Simulation summary

Task: estimate the rev-vdW-DF2 result for (CH3)2NNH2 adsorbed on Ru(0001) precovered with 1.3 hfac per nm² (1.59 nm² cell, hfac: hexafluoroacetylacetonate) (remark: this method missed its lab check on clean surfaces).
Answer: adsorption energy ΔE_ads (exothermic negative) -2.47 eV